compound & system & functional & remark & result \\
\hline
unsupported (101) nanosheet comprising 8 cationic layers of orthorhombic Pca21-HfO$_2$ & polar axis c, with 1 × (O²⁻ added on the positive face and O²⁻ taken off on the negative face) per 36 Å² cell & r2SCAN on r2SCAN+rVV10 geometries & not checked against measurements; includes the effect of the field from its faces' net charge & slab energy in excess of the bulk crystal divided by the total area of both surfaces 1.986 J m-2; excess energy over the monoclinic bulk crystal (space group P21/c) 625.7 meV per cation; reaction energy ΔE$_r$ for placing charges on the bare slab's two surfaces (per pair, exothermic if negative) -0.508 eV \\
a free-standing (100) film of 8 cation layers cut from tetragonal (P42/nmc) ZrO2 & indexed on a 3.6 × 3.6 × 5.2 Å cell, in-plane lattice relaxed, with areas as cut, bare & r2SCAN on r2SCAN+rVV10 geometries & not checked against measurements; the film left that phase as it relaxed, and what it became depends on the search & slab energy in excess of the bulk crystal divided by the total area of both surfaces 0.924 J m-2; excess energy over the monoclinic bulk crystal (space group P21/c) 349.4 meV per cation; abs(E$_{vac}$(top face) − E$_{vac}$(bottom face)) 0.00 eV \\
a free-standing (010) film of 2 cation layers cut from polar orthorhombic (Pca21) Hf0.5Zr0.5O2 & polar axis c, Hf and Zr in alternate planes, in-plane lattice relaxed, with areas as cut, bare & PBEsol on r2SCAN+rVV10 geometries & not checked against measurements; the film left that phase as it relaxed, and what it became depends on the search & slab energy in excess of the bulk crystal divided by the total area of both surfaces 1.548 J m-2; excess energy over the monoclinic bulk crystal (space group P21/c) 1338.7 meV per cation; abs(E$_{vac}$(top face) − E$_{vac}$(bottom face)) 0.00 eV \\